Calculated properties

| crystal | system | theory | remark | result |
|---|---|---|---|---|
| O-vacancy defect with NH added, near the a-HfO2/a-In2O3 heterointerface | 5.4 angstroms inside the HfO2 (amorphous) from interface 1 | HSE06 | one site in one model; the passivant doesn't stay bonded at the defect; its depth differs with its charge; this method missed its lab check | isotropic N-14 hyperfine coupling of the atom with the most spin (charge state +5) 16.9 MHz |
| Ga vacancy near the interface between Al2SiO5 and GaN(0001) | depth 3.5 Å in GaN, interface 1 = Ga-polar (0001) GaN meeting Al2SiO5, 4 N nearest neighbours | HSE06 | one site in one model; this method missed its lab check | isotropic N-14 hyperfine coupling of the atom with the most spin (charge state -1) 19.1 MHz |
| substitutional nitrogen (N_O) near the interface in an amorphous Al2O3-on-InGaZnO4 stack, both layers amorphous | 1.4 Å from interface 2 in a-Al2O3, coordinated by 3 Al | HSE06 | one site in one model; this method missed its lab check | isotropic N-14 hyperfine coupling of the atom with the most spin (charge state +4) 43.6 MHz |